Formula, Symmetry, Case, Theory, Result
TiNBr, R-3m, +1.5% biaxial strain in the (0001) plane, GW (G0W0 from HSE06), calculated VBM–CBM gap 1.88 eV
Ni5MoSi6, "P4mm, no. 99", -, PBEsol, V/N 11.8 Å³ per atom